Computed values

Crystal & Space group & Case & Theory & Remark & Result \\
\hline
non-crystalline SiO$_2$ with 4.1 surface OH groups per square nanometer & - & reaction O-H* + SiMe2Cl2 → O-SiMe2Cl* + HCl (SiMe2Cl2 = dichlorodimethylsilane), supercell area of 1.45 nm² & r2SCAN+rVV10 & this method missed its lab check on barriers; one patch of a glass that a learned potential made; the reference surface relaxed to a lower form; the slab has a lower form & TS energy relative to separated reactants 0.21 eV \\
gaseous Al(vinyl)3 & - & name: trivinylaluminium & ωB97X-D3(BJ) & - & Hirshfeld charge of the aluminum atom 0.55 e; Hirshfeld charge on each vinyl ligand -0.18 e \\
non-crystalline TiO$_2$ with 4.1 surface OH groups per square nanometer & - & tetrakis(dimethylamido)hafnium adsorbed on a full inhibitor layer of aniline (bound by aniline + OH* → C6H6N* + H2O; 2.7 per nm²), 1.46 nm² supercell, gas pressure 10 Pa & transition-state theory on r2SCAN+rVV10 & not checked against measurements; one patch of a glass that a learned potential made; with estimated vibrations & common logarithm of the fraction of sites occupied by the intact molecule at equilibrium at 250 °C, disregarding reactions 0.0 \\
alpha-Al$_2$O$_3$ & - & N substitutional on O, in the q = +3 charge state & r2SCAN meta-GGA & such values missed their lab check, which had only other elements & Al 2p binding energy shift from the defect-free crystal in the initial-state approximation, for one atom 2.0 Å from the defect centre (lower value of 2 site types at this distance) 1.25 eV; initial-state Al 2p core-level shift (CLS, binding-energy scale) from pristine bulk for one atom in the shell 2.0 Å from the defect center, higher in value of the shell's 2 site classes 1.64 eV; defect-induced change in the 2p binding energy of one aluminum atom 2.1 Å from the center of the defect (initial-state model, relative to the perfect crystal) 1.56 eV; defect-induced change in the 2p binding energy of one aluminum atom 2.7 Å from the center of the defect (initial-state model, relative to the perfect crystal) 1.22 eV; defect-induced change in the 2p binding energy of one aluminum atom 3.1 Å from the center of the defect (initial-state model, relative to the perfect crystal) 1.53 eV \\
missing O atom near the interface of amorphous Al$_2$O$_3$ with amorphous InGaZnO$_4$ & - & 0.4 Å into the amorphous Al2O3 from interface 2, total charge 0, reaction: the O vacancy + H2 → 2 H on its cations & r2SCAN+rVV10 & one path at one site in one model; the H2 is bound to the site; not checked against measurements & TS energy referenced to the separated reactants, neutral site and gas-phase H$_2$ 1.20 eV; E$_{FS}$ − E(site⁰) − E(H$_2$, gas) 0.21 eV \\
Co/Si-terminated CoSi(100) with one Si atom 0.6 Å below the surface replaced by Sb & - & structural relaxation displaces antimony from the site & RPBE on rescaled rev-vdW-DF2 geometries & the same calculation in rev-vdW-DF2 missed its lab check on pure metals; the clean slab may be magnetic & E$_{subst}$ for Sb replacing Si, with μ(Sb) = E(SbH$_3$, gas) − (3/2)E(H$_2$, gas) and μ(Si) = E(solid Si) per atom -0.31 eV \\
non-crystalline Ta$_2$O$_5$ with 4.7 surface OH groups per square nanometer & - & reaction C5H13O3Si* + H2 → C5H14O3Si + H* at a full inhibitor layer of trimethoxy(propyl)silane (bound by Si(nPr)(OMe)3 + H* → SiC5H13O2* + CH4O; 1.6 per nm²), 1.27 nm² supercell, gas pressure 10 Pa & transition-state theory on optB88-vdW//r2SCAN+rVV10 & r2SCAN+rVV10 missed its lab check on layers' densities and losses; one patch of a glass that a learned potential made; the loss may only thin the layer; the slab has a lower form; with estimated vibrations & lg(r$_{net}$ / s⁻¹) per site, competing pathways excluded, T = 150 °C -28.5; lg(r$_{net}$ / s⁻¹) per site, competing pathways excluded, T = 250 °C -21.2; lg(r$_{net}$ / s⁻¹) per site, competing pathways excluded, T = 350 °C -16.2; lg(r$_{net}$ / s⁻¹) per site, competing pathways excluded, T = 450 °C -12.7 \\
second intermediate in the aqueous cleavage of the Si-N bond of Si(NHSiH3)(OSiH3)(OH)-NHSiH3 (a cluster model of silicon oxynitride) by F⁻ & - & 3 further explicit waters, etchant at 1 mol/L, associative path; at this point: adduct & ωB97M-V/SMD//B3LYP-D4 & - & Si-N Wiberg bond order (bond to the leaving group) 0.40; IAO net charge q(Si) of the central atom 1.83 e; net atomic charge of the leaving N from IAO population analysis -0.95 e; Wiberg bond index of the newly formed Si–F bond 0.47 \\
CoSi$_2$ & Fm$\bar{3}$m & Ag interstitial migration & PBEsol on r2SCAN geometries & not checked against measurements & relative energy of the true interstitial configuration, referenced to the most stable configuration with the atom on a host site 0.57 eV \\
nitrogen solute at the Σ5 (210)[001] coincidence-site-lattice symmetric tilt boundary in bcc molybdenum & - & substitutional at a Mo site 0.5 Å from the GB plane, one solute per 0.89 nm² & r2SCAN meta-GGA & this method missed its lab check; the solute relaxes over 1 Å off that site & ΔE$_{seg}$ from a bulk Mo interstitial site (negative = attractive) -1.92 eV \\
the gas-phase dissociative ionization e⁻ + NiF(OH) → Ni(OH)⁺ + F + 2 e⁻ & - & - & B2GP-PLYP-D3(BJ)//ωB97X-D3(BJ) & not checked against measurements & thermochemical onset at 0 K 13.53 eV \\
RP-phase Sr$_4$Ti$_3$O$_{10}$ with 1 Zr_Ti per 2 f.u. & - & C2/m, cell relaxed at zero pressure & DFT (PBEsol) & not checked against measurements & lowest non-acoustic phonon frequency at the gamma point (34-atom cell, LO-TO splitting omitted) 29 1/cm; highest long-wavelength optical phonon frequency (34-atom cell, no longitudinal-transverse splitting) 813 1/cm \\